First-principles data

crystal, symmetry, case, functional, remark, formation energy from the elements [eV per atom]
tetragonal AlFe2Mn, "P4/mmm, No. 123", -, DFT-PBEsol, -, -0.13
orthorhombic Be3SnS3Se, "Pmm2, No. 25", -, DFT (LDA), -, -0.75
MnRu2Co, I4/mmm, -, RPA@PBEsol, not the ground state; doubtful: it includes the strain energy of another functional's geometry, 0.13
orthorhombic ordered Ta2.5Nb2.5Mn, "Pmm2, No. 25", Pmm2 order with 41% unlike pairs, DFT-PBEsol, -, -0.02